- amorphous InGaZnO4, O atom (bonded to 2 In and 1 Zn; 2.86 Å from the defect) at interstitial H (charge +1; as a hydroxyl; nearest metals Ga at 2.4 Å, In at 2.6 Å, Ga at 2.8 Å, Ga at 2.9 Å and Zn at 3.0 Å): LAK on r2SCAN geometries (remark: such values missed their lab check; a learned potential made the glass; includes a lasting rearrangement of the glass) nuclear quadrupole coupling constant C_Q of ¹⁷O 4.80 MHz
- CF2 adsorbed on Si0.5Ge0.5(100), with OH on each dimer's Si and H on its Ge, on alternate sides of the row, coverage 0.82 per nm², reacted: its C on 1 Ge and 1 Si, inserted into a surface bond, and in the surface 1 Ge-Si bond opened: rev-vdW-DF2//r2SCAN+rVV10 (remark: not checked against measurements; one random arrangement of the alloy; other products may be lower) reactive adsorption energy relative to the gas-phase molecule (negative = exothermic) -2.41 eV
- MoO₂Br/Mo(111) adsorption system: r2SCAN+rVV10//rev-vdW-DF2 (remark: the same calculation in rev-vdW-DF2 missed its lab check on binding energies) harmonic Gibbs free energy of adsorption at 10 Pa and 200 °C -6.01 eV, harmonic Gibbs free energy of adsorption at 10 Pa and 300 °C -5.70 eV, harmonic Gibbs free energy of adsorption at 10 Pa and 400 °C -5.39 eV
- AlN, Hf_Al defect, charge state +1: DFT (PBEsol) on-site spring constant k_min of hafnium in the most compliant direction 26.8 eV/Å², Hf self-force constant in the principal direction of intermediate stiffness 34.2 eV/Å², on-site IFC of Hf (stiffest axis) 34.2 eV/Å²